We ran r²SCAN on K2VF7 (No. 59) and found that its net magnetic moment μ is 0.00 μB per atom.

When ReMn2Cu3Al6 (No. 12) is calculated with LDA, the net magnetic moment μ is 0.38 μB per atom.

When Fe4Ta2O9 (No. 165) (+1.5% biaxial strain in the (0001) plane) is calculated with r²SCAN, the net magnetic moment μ is 1.07 μB per atom.

We ran PBEsol on Co2PdNi (R-3m) (-3% biaxial strain in the (0001) plane) and found that its net magnetic moment μ is 1.03 μB per atom.

When Na2Mn2O3 (No. 96) is calculated with PBE+U, the net magnetic moment μ is 0.00 μB per atom.

When CrFeO3 (No. 155) is calculated with r²SCAN, the net magnetic moment μ is 0.00 μB per atom.

When Mn2PI (No. 187) is calculated with PBE+D2 (remark: not the ground state), the net magnetic moment μ is 1.57 μB per atom.

When CoFe (No. 166) is calculated with WC, the net magnetic moment μ is 2.05 μB per atom. When CoFe (CsCl type (B2), Pm-3m) is measured, the saturation moment per atom is 2.35 μB (atomically ordered).